Computed values

[HSE06@PBE] tungsten disulfide, two-dimensional structure, biaxial strain ε∥ = +1%: calculated smallest direct gap = 2.190 eV
[rigid-ion Morse (force field)] MgTiGeO5 (Amm2), +1.5% biaxial strain in the (100) plane: volume = 11.4 Å³ per atom
[PBE] molybdenum diselenide, two-dimensional structure: lattice constant a = 3.321 Å, mean distance to the nearest neighbour = 2.543 Å, height between the outermost atoms = 3.341 Å
[Tersoff (force field)] silicon-III: shear modulus (Hill average) = 41.74 GPa, Young's modulus (Hill average) = 109.3 GPa, energy relative to the Cmcm structure = 48.28 meV/atom, Poisson's ratio (Hill average) = 0.310, Vickers hardness (empirical estimate) = 6.303 GPa, longitudinal speed of sound in a polycrystal = 7.717 km/s [measured: Si (Fd-3m): shear modulus 66.2 GPa, Young's modulus 169 GPa (single crystal, bulk crystal), Vickers hardness 11.7 GPa (175 g load), longitudinal speed of sound 9.04 km/s; Si (phase not stated): Poisson's ratio 0.22 (single crystal, listed for {111} silicon)]
[HSE06] ordered Hf0.5Ti0.5O2 (P-4m2, tetragonal): calculated smallest direct gap = 3.885 eV
[SevenNet-l3i5 (machine-learned potential)] MnFe2CoB2 (Cmm2): shear modulus (Hill average) = 102.2 GPa, Young's modulus (Hill average) = 269.3 GPa, Poisson's ratio (Hill average) = 0.318, longitudinal speed of sound in a polycrystal = 7.060 km/s, transverse speed of sound in a polycrystal = 3.645 km/s, elastic Debye temperature = 586.4 K
[MACE-MPA-0 (machine-learned potential)] TaReB (tantalum rhenium boride) (Fmmm, orthorhombic) (remark: without LO-TO splitting): top optical phonon = 529 cm⁻¹
[r2SCAN] Ba3CaV2O9 (barium calcium vanadium oxide) (P63/mmc, hexagonal): largest spin moment on one atom = 0.000 μB
[LDA] ordered Hf0.5Zr0.5S2, two-dimensional structure, biaxial strain ε∥ = -1% (remark: doubtful): mean electron mass = 0.40 electron masses
[PBE] Na2O3S3Sb2 (R3, rhombohedral): density of states within about 0.2 eV of the Fermi level = 0.159 states/eV per atom
[PET-OMat-S (machine-learned potential)] AgP3 (Pm-3m): volume = 16.3 Å³ per atom
[r2SCAN+D3(BJ)] ordered MoS0.25Se1.75 (P3m1, trigonal), biaxially strained by +2% in the (0001) plane: volume = 20.8 Å³ per atom
[PET-MAD-S 1.6 (machine-learned potential)] ordered CdSe0.5Te0.5 (P-4m2, tetragonal), biaxially strained by +2% in the (001) plane: lowest optical phonon at the zone centre (negative if imaginary) = 39.85 cm⁻¹
[PBEsol] intermetallic NiIn3 (Pm-3m, cubic): density = 8.555 g/cm³, mean distance to the nearest neighbour = 3.025 Å, lattice constant a = 4.277 Å, shortest distance from Ni to another atom = 3.025 Å
[LDA] NbTiSi2 (niobium titanium silicide) (Cmmm, orthorhombic), in the unit cell of HfTiSi2: density of states within about 0.2 eV of the Fermi level = 0.610 states/eV per atom
[LDA] Ga4PAs3 (I-42m): energy of formation = -0.33 eV per atom